Calculated properties

hexagonal Ba1 La2 Zn6 (space group P6/mmm)
functional: r²SCAN
Zn–Zn nearest-neighbor distance: 2.57 angstrom
minimum lanthanum–zinc bond distance d_min: 3.29 angstrom
minimum barium–zinc bond distance d_min: 3.36 angstrom

monoclinic Ir1 Se1 Sn1 (space group P2_1/c)
functional: r²SCAN
ΔH_f: -0.5 eV per atom

rhombohedral ordered Sn0.75Ge0.25Te (space group R3m)
functional: r2SCAN+rVV10
electric field gradient V_zz at Sn: -0.96 ×10²¹ V/m²
Sn quadrupolar asymmetry parameter η_Q: 0.42
electric field gradient V_zz at Ge: -2.49 ×10²¹ V/m²
Ge quadrupolar asymmetry parameter η_Q: 0.00
magnitude of C_Q(Ge): 11.8 MHz
maximum germanium nuclear quadrupole resonance (NQR) frequency: 1.97 MHz

tetragonal Ba2 Ge4 Pd1 Pt3 (space group P-4m2)
functional: r²SCAN
DOS at E_F: 0.48 per eV per atom